Compound, Space group, Method, Result
tetragonal SrLaZn2, "P4/mmm, no. 123", DFT-r2SCAN, (ρλ)_max (worst transport axis) 21.7 ×10⁻¹⁶ Ω m²
orthorhombic MnCo3, "Immm, no. 71", DFT-r2SCAN, (ρλ)_max (worst transport axis) 9.18 ×10⁻¹⁶ Ω m²; spin polarization of the current 50 %
orthorhombic FeCoIr4, "Cmc21, no. 36", DFT-r2SCAN, (ρλ)_max (worst transport axis) 24.2 ×10⁻¹⁶ Ω m²
tetragonal MgZr2TiN, "P4/mmm, no. 123", DFT-r2SCAN, (ρλ)_max (worst transport axis) 23.9 ×10⁻¹⁶ Ω m²
orthorhombic Ti4CoNi3, "Pmma, no. 51", DFT-r2SCAN, (ρλ)_max (worst transport axis) 14.6 ×10⁻¹⁶ Ω m²; spin polarization of the current -12 %
orthorhombic TiTa14Ru, "Cmmm, no. 65", DFT-r2SCAN, (ρλ)_max (worst transport axis) 10.5 ×10⁻¹⁶ Ω m²; spin polarization of the current 2 %
hexagonal SrAgP, "P-6m2, no. 187", DFT-r2SCAN, (ρλ)_max (worst transport axis) 178 ×10⁻¹⁶ Ω m²
orthorhombic La6PtZn5, "Cmmm, no. 65", DFT-r2SCAN, (ρλ)_max (worst transport axis) 21.4 ×10⁻¹⁶ Ω m²
orthorhombic Ba2SnBi3, "Pnma, no. 62", r²SCAN+rVV10, (ρλ)_max (worst transport axis) 118 ×10⁻¹⁶ Ω m²
orthorhombic CaYAg10, "Pmmm, no. 47", DFT-r2SCAN, (ρλ)_max (worst transport axis) 18.6 ×10⁻¹⁶ Ω m²
orthorhombic PtIn3, "Cmcm, no. 63", DFT-r2SCAN, (ρλ)_max (worst transport axis) 21.9 ×10⁻¹⁶ Ω m²
monoclinic Cu3Ag, "P21/m, no. 11", DFT-r2SCAN, (ρλ)_max (worst transport axis) 8.35 ×10⁻¹⁶ Ω m²
monoclinic Hf2Ga2Al, "C2/m, no. 12", DFT-r2SCAN, (ρλ)_max (worst transport axis) 30.0 ×10⁻¹⁶ Ω m²
Ca8Pd2Ag, Cm, DFT-r2SCAN, (ρλ)_max (worst transport axis) 28.8 ×10⁻¹⁶ Ω m²
orthorhombic HoPdGa2, "Cmcm, no. 63", DFT-r2SCAN, (ρλ)_max (worst transport axis) 17.0 ×10⁻¹⁶ Ω m²
tetragonal YSc2AuN, "P4/mmm, no. 123", DFT-r2SCAN, (ρλ)_max (worst transport axis) 36.1 ×10⁻¹⁶ Ω m²; spin polarization of the current -43 %